When I4/mmm Ba2HfS4(001) on Fm-3m BaO(100) is calculated with r²SCAN+rVV10 with HSE06 band edges, the ΔEv (Ba2HfS4 relative to BaO) is 0.136 eV and the ΔEc (Ba2HfS4 relative to BaO) is -1.47 eV.
When a trigonal CaZn2As2(10-11)/cubic InP(110) junction, lattice match 3 is calculated with r²SCAN+rVV10 with HSE06 band edges, the ΔEv (CaZn2As2 relative to InP) is 0.952 eV and the ΔEc (CaZn2As2 relative to InP) is 0.784 eV.
We ran r²SCAN+rVV10 with HSE06 band edges on an orthorhombic LiC(011)/rhombohedral RhF3(01-12) junction and found that its ΔEv (LiC relative to RhF3) is -0.110 eV and its ΔEc (LiC relative to RhF3) is 1.33 eV.
When a cubic BaF2(110)/rhombohedral CuGaO2(01-12) junction is calculated with r²SCAN+rVV10 with HSE06 band edges, the ΔEv (BaF2 relative to CuGaO2) is -3.31 eV and the ΔEc (BaF2 relative to CuGaO2) is 3.08 eV.
We ran r²SCAN+rVV10 with HSE06 band edges on a zircon TbVO4(100)/hexagonal CdSe(10-10) junction (remark: 4f levels left out) and found that its ΔEv (TbVO4 relative to CdSe) is -3.01 eV and its ΔEc (TbVO4 relative to CdSe) is -0.0130 eV.
We ran r²SCAN+rVV10 with HSE06 band edges on a trigonal BaZnO2(01-12)/tetragonal AlInAs2(100) [zincblende (110)] junction and found that its ΔEv (BaZnO2 relative to AlInAs2) is -1.79 eV and its ΔEc (BaZnO2 relative to AlInAs2) is 0.789 eV.
When P-3m1 BaMg2P2(10-11) on P-3m1 BaMg2Bi2(0001), fit 2 is calculated with r²SCAN+rVV10 with HSE06 band edges, the ΔEv (BaMg2P2 relative to BaMg2Bi2) is -1.11 eV and the ΔEc (BaMg2P2 relative to BaMg2Bi2) is 0.0718 eV.
When a cubic PrN(100)/cubic BaSnO3(100) junction is calculated with r²SCAN+rVV10 with HSE06 band edges (remark: 4f levels left out), the ΔEv (PrN relative to BaSnO3) is 2.16 eV and the ΔEc (PrN relative to BaSnO3) is -0.00942 eV.